Simulation summary

compound & space group & case & functional & remark & surface energy [J/m2] \\
\hline
(11$\bar{2}$0) AlYMgGe$_2$ surface & P3m1, no. 156 & t$_{film}$ = 4.2 Å & HISS & doubtful: it includes the strain energy of another functional's geometry & 1.0 \\
(10$\bar{1}$0) PdYMg surface & P$\bar{6}$2m, no. 189 & t$_{film}$ = 12.8 Å & DFT-PBEsol & - & 1.3 \\
(100) Al$_2$Zr$_3$ surface & P4$_2$/mnm, no. 136 & t$_{film}$ = 15.2 Å & DFT-r2SCAN & - & 2.0 \\
(110) B$_2$NP surface & Pmc2$_1$, no. 26 & t$_{film}$ = 10.0 Å & SCAN & doubtful: it includes the strain energy of another functional's geometry & 0.5 \\
SnSi3C & R3m & (11-20) surface, 7.4 Å film & PET-OMat-S (machine-learned potential) & - & 0.8 \\
ScInAl2N4 & C2/m & (010) surface, 4.6 Å film & DFT-PBEsol & - & 2.6 \\
(110) Ir$_2$TaMg surface & P4/mmm, no. 123 & t$_{film}$ = 8.5 Å & DFT-PBEsol & - & 2.4 \\
Sc4Pd2CuIn & R-3m & (10-10) surface, 4.1 Å film & MACE-MPA-0 (machine-learned potential) & - & 1.2 \\
Cd4ZnO5 & R3m & (11-20) surface, 7.0 Å film & vdW-DF-C09 & doubtful: it includes the strain energy of another functional's geometry & 1.1 \\
(110) Al$_5$Co$_4$Rh surface & P4/mmm, no. 123 & t$_{film}$ = 8.1 Å & PET-OMat-S (machine-learned potential) & - & 2.0 \\
(100) InAg$_5$Sr surface & I$\bar{4}$m2, no. 119 & t$_{film}$ = 3.6 Å & DFT-r2SCAN & - & 0.9 \\
(10$\bar{1}$1) Sn$_4$Cu$_2$Pd surface & R$\bar{3}$m, no. 166 & t$_{film}$ = 7.3 Å & MACE-MPA-0 (machine-learned potential) & - & 0.5 \\